DFT results

TaSiP (P4/nmm), (100) facet, 8.5 Å film; r2SCAN+SOC; work function: 4.7 eV
ZrTiMo$_{2}$C$_{4}$ (C2/m), (010) facet, 7.7 Å film; r2SCAN; work function: 3.7 eV
Ti$_{2}$In$_{2}$N (R$\bar{3}$m), (10$\bar{1}$1) facet, 10.8 Å film; PBEsol; work function: 3.5 eV
LaScPd$_{2}$ (P4/mmm), (110) facet, 4.8 Å film; HSE06; work function: 2.8 eV
LaPtPdIn (P6$_{3}$mc), (10$\bar{1}$0) facet, 4.0 Å film; r2SCAN; work function: 3.2 eV
TiV$_{2}$, (10$\bar{1}$0)-oriented film, about 13 Å thick; SOGGA; work function: 4.1 eV
Nb$_{6}$Ni$_{7}$ (R$\bar{3}$m), (10$\bar{1}$1) facet, 8.2 Å film; HISS; work function: 4.2 eV
V$_{9}$Ir (C2/m), (010) facet, 8.4 Å film; r2SCAN+rVV10; work function: 4.9 eV